monoclinic Cu1 Ga1 Pt4(100) surface (space group C2/m), 16.5-Å-thick slab | r²SCAN | work function 5.6 eV
ZrPdBi (space group Pmma) | r2SCAN+D3(BJ) | theoretical energy band gap 0.0 eV